First-principles data

a-InGaZnO4 (low density, 5.53 g/cc), O atom (bonded to 2 Ga and 2 Zn; to 2 Ga and 3 Zn without the defect; 3.51 Å from the defect) at interstitial H (charge -1; as a hydroxyl; nearest metals Zn at 2.4 Å, Zn at 2.4 Å, Ga at 2.5 Å, In at 2.9 Å and Ga at 2.9 Å); HSE06 on r2SCAN geometries (remark: such values missed their lab check; a learned potential made the glass; metals trap two of the electrons, and in HSE06 such forms are almost never as stable as charge +1; includes a lasting rearrangement of the glass); nuclear quadrupole coupling constant C_Q of ¹⁷O 1.10 MHz